With GGA-PBEsol, we obtain for hexagonal K₃Sb a c33 of 28.93 GPa, a c44 of 4.93 GPa, a VRH Poisson's ratio of 0.277, a longitudinal wave speed cL in a polycrystal of 3.054 km s⁻¹, a transverse acoustic velocity vT in polycrystalline form of 1.697 km s⁻¹ and a Debye temperature derived from elastic moduli of 162.0 K. Calculations on Zr2TiTe6 (space group P-3m1) with rVV10 yield a c33 of 45.56 GPa, a c44 of 15.44 GPa and a VRH Poisson's ratio of 0.244.